- Si(110) covered with hydrogen except at the reacting site, band of the Si-N stretch of NH2 bonded to Si (one mode per cell) at the reacting site after the step NH3(g) → NH2* + H* (at two bonded surface atoms (bare Si and bare Si)), cell covering 1.3 square nanometres: DFT-PBEsol (remark: not checked against measurements; the product may have lower forms; rough, from few k-points) IR intensity per cell summed over both in-plane directions 52 km/mol
- α-cristobalite SiO2(101) surface with 4.9 single silanol groups per nm², band of the rock of CH3 bonded to C (mixed with the C-C stretch of CH3 bonded to C; the 2nd highest in wavenumber of 3 such; one mode per cell) at the reacting site after the step O-H* + SiMe3(OEt) → O-SiMe2(OEt)* + CH4, cell covering 1.6 square nanometres: DFT-PBEsol (remark: not checked against measurements; the product may have lower forms; rough, from few k-points) IR intensity per cell summed over both in-plane directions 18 km/mol
- β-phase Si3N4 (0001) surface with areal densities of 6.0 NH2/nm² and 6.0 NH/nm², band of the Si-N stretch of NH2 bonded to Hf and Si (mixed with the motion of the slab's own bonds; 5 modes per cell) at the reacting site before the step N-HfCl3* + NH3 → N-HfCl2(NH2)* + HCl (earlier: HfCl4 binds at N-H and loses Cl as HCl), cell covering 1.5 square nanometres: r2SCAN+rVV10 (remark: not checked against measurements) integrated IR absorption intensity per cell, polarised along the surface normal 160 km/mol
- amorphous InGaZnO4 surface with 6.9 OH groups per nm², band of the bend of OH bonded to Ga and In (the higher in wavenumber of 2 such; one mode per cell) at the reacting site after the step O-Si(SiCl3)Cl2* + H2O → O-Si(SiCl3)Cl(OH)* + HCl (earlier: Si2Cl6 binds at O-H and loses Cl as HCl; SiCl3 = trichlorosilyl), cell covering 1.2 square nanometres: DFT-PBEsol (remark: not checked against measurements; one small patch, and a learned potential made the glass; another conformer than in r2SCAN+rVV10; the product may have lower forms) integrated IR absorption intensity per cell, polarised along the surface normal 0.1 km/mol
- surface-hydroxylated α-Al2O3(0001) with bridge-bonded OH at an areal density of 15.3 nm⁻², band of the bend of OH bonded to two Al (the 3rd highest in wavenumber of 3 such; 2 modes per cell) at the reacting site before the step Ru(dmbd)(CO)3 → Ru(dmbd)(CO)2* + CO (dmbd = 2,3-dimethylbutadiene), cell covering 1.4 square nanometres: DFT-PBEsol (remark: not checked against measurements; less sure, as it couples to atoms that were held; rough, from few k-points) IR intensity per cell summed over both in-plane directions 1200 km/mol